{"compound": "La2Tc3O9", "space_group": "P-3c1", "method": "DFT-HSE06", "maximum on-site magnetic moment [μ_B]": 1.64, "magnetic polarization J [T]": 0.00, "ferromagnetic stabilization energy relative to the lowest competing magnetic order [meV per magnetic atom]": -281}
{"compound": "vanadium(II) oxide(11-2) surface", "space_group": "R-3m", "method": "DFT-r2SCAN", "remark": "may be polar", "surface formation energy [J/m2]": 1.69}
{"compound": "K6Be4O(CO3)6", "space_group": "R-3", "method": "DFT-r2SCAN", "magnetic moment per atom [Bohr magnetons per atom]": 0.00}
{"compound": "K5Hg3Sn2Bi", "space_group": "Cmc2_1", "method": "r2SCAN+rVV10", "magnetic moment per atom [Bohr magnetons per atom]": 0.00}
{"compound": "LaFeGeSi", "space_group": "Cmcm", "system": "(061) surface", "method": "DFT-r2SCAN", "electron work function [eV]": 3.67}
{"compound": "Nb2VN3", "space_group": "P6_3/mmc", "method": "DFT-r2SCAN", "mean atomic volume [Å³ per atom]": 10.2}
{"compound": "MgIrO4", "space_group": "Pnc2", "method": "DFT-HSE06", "calculated Eg [eV]": 0.64}
{"compound": "SbAsSe4", "space_group": "C2/m", "method": "r2SCAN+rVV10", "mean atomic volume [Å³ per atom]": 28.1}